Simulation summary

rev-vdW-DF2 gives the decomposition of RhCl(CO)2* to RhCl(CO)* + CO* on H-covered Al/Rh-terminated RhAl(110) at 11.9 H/nm² (A = 1.01 nm²) (remark: the saddle has no imaginary mode on a rigid slab) a transition-state Rh–C bond length for the bond being broken of 3.13 angstrom, a net QTAIM charge on the adsorbate in the transition state of -1.32 e and a ΔZPE‡ (forward) of -0.02 eV.